Calculated properties

- V3PtGeSi3 (space group P4mm): PET-MAD-S 1.6 (machine-learned potential) volume 13.3 Å³ per atom